{"formula": "barium germanate", "sg": "R32", "xc": "PBE", "remark": "doubtful", "calculated direct band gap [eV]": 1.192}